GaSb (F-43m), Mg on Ga's site at the Ga core of the 90° Shockley partial, Burgers vector 1/6⟨112⟩, line along ⟨110⟩, glide plane (111), core structure: glide set, with the double-period reconstruction, one defect per 17.3 Å of line / HSE06 on r²SCAN geometries (remark: not checked against measurements; an electronic state is unsure) / most stable charge state (at the core, Fermi level at mid-gap) -1 e / most stable charge state (in the bulk, Fermi level at mid-gap) -1 e
Be-doped tetragonal (P42/nmc) HfO$_2$ with Be on 3.12% of cation sites and compensating vacancies on 1.56% of O sites, clamped to the polar phase's (001) plane at -2% biaxial strain, in its own lowest orientation, one quasi-random Hf31BeO63 cell / HSE06 on r²SCAN+rVV10 geometries (remark: the same calculation in r2SCAN+rVV10 missed its lab check; the tetragonal cell is distorted, and is tetragonal only on average) / energy relative to the polar Pca21 film 17.1 meV per formula unit
α-cristobalite SiO$_2$(101) surface with 4.9 single silanol groups per nm², band of the wag of CH2 bonded to two C (mixed with the twist of CH2 bonded to two C; C-C stretch of CH2 bonded to two C; the lower in wavenumber of 2 such; one mode per cell) at the reacting site after the step Ru(chd)(CO)3 → Ru(chd)(CO)2* + CO (chd = 1,3-cyclohexadiene), 1.6 nm² cell / rev-vdW-DF2 (remark: not checked against measurements; the product may have lower forms) / infrared intensity (per cell, field normal to the surface) 1.5 km/mol
GeH$_4$ on amorphous HfO$_2$ bearing 6.7 nm⁻² F, coverage 0.84 per nm², intact / r²SCAN+rVV10 (remark: one small patch, and a learned potential made the glass; the surface is metastable, as it has a lower form) / net Bader charge on the adsorbate 0.03 e / vacuum level shift on adsorption -0.26 eV
bare Ir(111), band of the antisymmetric Ru-C stretch of CH bonded to two C and Ru (the lower in wavenumber of 2 such; one mode per cell) at the reacting site after the step Ru(EtCp)2 → C14H17Ru* + H* (Ru(EtCp)2 dissociates at a C-H bond of an ethyl's CH3), 1.0 nm² cell / PBEsol (remark: not checked against measurements; the product may have lower forms) / infrared intensity (per cell, field normal to the surface) 0.1 km/mol
elementary step CH$_3$CH$_2$I* → CH$_2$CH$_2$I* + H* on PF$_3$-covered Mo(110) with 3.6 preadsorbed PF$_3$ per nm², 1.12 nm² cell / RPBE//rev-vdW-DF2 (remark: not checked against measurements) / reaction energy (each species adsorbed separately) 0.04 eV
the gas-phase ion-pair formation e⁻ + CoCp(CO)(thf) → CoCp(thf)⁻ (as loosely held pieces) + CO⁺ + e⁻, thf: tetrahydrofuran / B2GP-PLYP-D3(BJ)//ωB97X-D3(BJ) (remark: not checked against measurements; a ground state's spin is unsure; spin-contaminated) / thermochemical threshold energy at 0 K 15.06 eV
Be/Si co-doped zinc-blende AlN (25% Be and 25% Si, as fractions of cation sites), stress-free, one quasi-random Al24Be12Si12N48 cell / r²SCAN (remark: not checked against measurements) / lattice constant a 4.229 Å
amorphous multicomponent oxide with In, Ga and Zn cations in a mole ratio of 1:4:1, O atom (bonded to 1 In, 1 Ga and 1 Zn; 2.78 Å from the defect) at an O vacancy holding one H (charge -1; as H on metal; the missing O was bonded to 1 In and 2 Ga; nearest metals In at 1.8 Å, Ga at 1.8 Å, Ga at 2.4 Å, Ga at 3.2 Å and Ga at 3.3 Å) / HSE06 on r²SCAN geometries (remark: such values missed their lab check; a learned potential made the glass; metals trap two of the electrons, and in HSE06 such forms are almost never as stable as charge +1) / quadrupole coupling C_Q of ¹⁷O 5.85 MHz
ligand redistribution TiH$_3$F(g) + BH$_3$(g) → TiH$_4$(g) + BH$_2$F(g) / ωB97X-D3(BJ) / Ti-F distance (reacting bond in the first reactant) 1.74 Å / Ti-F Mayer bond order (reacting bond in the first reactant) 1.00 / Hirshfeld charge on the Ti in the first reactant 0.62 e / B-H distance (reacting bond in the second reactant) 1.20 Å / B-H Mayer bond order (reacting bond in the second reactant) 0.98 / Hirshfeld charge on the B in the second reactant 0.18 e
amorphous InGaZnO4 with 6.9 OH per nm², band of the In-O stretch of OH bonded to Hf and In (one mode per cell) at the reacting site after the step O-HfCl3* + H2O → O-HfCl2(OH)* + HCl (earlier: HfCl4 binds at O-H and loses Cl as HCl), 1.2 nm² cell / r²SCAN+rVV10 (remark: one small patch, and a learned potential made the glass; other bonds also changed, which the equation doesn't show; the product may have lower forms) / mean length of the stretching bonds 2.111 Å / Cartesian force constant between the bond's two atoms (along the bond) 8.0 eV/Å² / share of the named motion in the band 58 %
the reaction C2H4* → 2 CH2* on Hf/N-terminated HfN(100) / harmonic transition-state theory on rev-vdW-DF2 (remark: this method missed its lab check on barriers) / log10 of the forward rate constant in s⁻¹ (200 °C) -3.2 / log10 of the forward rate constant in s⁻¹ (300 °C) -0.3 / log10 of the forward rate constant in s⁻¹ (400 °C) 1.7 / log10 of the backward rate constant in s⁻¹ (300 °C, per site at unit coverages) 6.1 / log10 of the reaction probability per collision from the gas (300 °C) -8.0
gaseous PO(OMe)2, name: dimethoxooxophosphorus / G0W0@ωB97X-D3(BJ)//ωB97X-D3(BJ) (remark: not checked against measurements) / binding energy of occupied level 13 (counted from the highest, with levels of like energy grouped) 16.4 eV / binding energy of occupied level 14 (counted from the highest, with levels of like energy grouped) 16.6 eV / binding energy of occupied level 15 (counted from the highest, with levels of like energy grouped) 16.8 eV / binding energy of occupied level 16 (counted from the highest, with levels of like energy grouped) 17.6 eV / binding energy of occupied level 17 (counted from the highest, with levels of like energy grouped) 19.3 eV / binding energy of occupied level 18 (counted from the highest, with levels of like energy grouped) 23.1 eV
CdTe, vacancy–In defect pair (VTe–InCd), charge +1, atom: Te with 3 Cd at 2.81 to 2.84 Å and 1 In at 3.11 Å, 3.1 Å from the defect / PBEsol ΔSCF on r²SCAN geometries (remark: such values missed their lab check, which had only other elements) / core-level Te 3d binding-energy shift (relative to the perfect crystal) 0.04 eV
HfSiO$_4$ (I4$_1$/amd), vacancy–Y defect pair (VO–YHf), charge 0, spin 1/2, about Cs symmetry, nucleus: Hf with 7 O at 2.06 to 2.24 Å, 3.14 Å from the atom with the most spin / PBEsol on HSE06 geometries (remark: this charge is never the stable one) / net spin on the atom (in its Voronoi cell) 0.047 electrons
the aqueous cleavage of the Si-O bond of Si(CF3)(OH)2-OSiH3 (a cluster model of a low-k film or a silane's monolayer) by acid hydrolysis with H3O⁺, 3 further explicit waters, etchant at 1 mol/L, associative path / ωB97M-V/C-PCM//B3LYP-D4 (remark: this method missed its lab check; probably too high, as the hydronium must stay beside the bond) / Gibbs energy barrier at 25 °C (largest rise from the reactants or any minimum reached first) 89.6 kJ/mol / log10 of the Eyring rate per bond in s⁻¹ (25 °C, 1 mol/L of etchant) -2.9